[MACE-MPA-0 (machine-learned potential)] LaScNiP2 in P63mc: E_f = -1.3 eV per atom
[GGA-PBEsol] AlY4S3 in Cmmm, neutral native yttrium interstitial, periodic cell with 32 atoms: N(E) within ~0.4 eV of EF = 0.438 states/eV per atom
[rMS-RPBEl] AlGaAu2Ca in P4/nmm, neutral gold vacancy (4-fold site), vs. pure elements, 30 atoms/cell (remark: doubtful: it includes the strain energy of another functional's geometry): defect formation enthalpy ΔHf = 1.2 eV
[HSE] Zn8IrMg3 in P3m1, neutral zinc vacancy (site 3 of 4), periodic cell with 36 atoms: N(E) within ~0.4 eV of EF = 0.210 states/eV per atom